compound	symmetry	functional	mean atomic volume [Å3/atom]
LuNi2B2C	I4/mmm	rVV10	10.8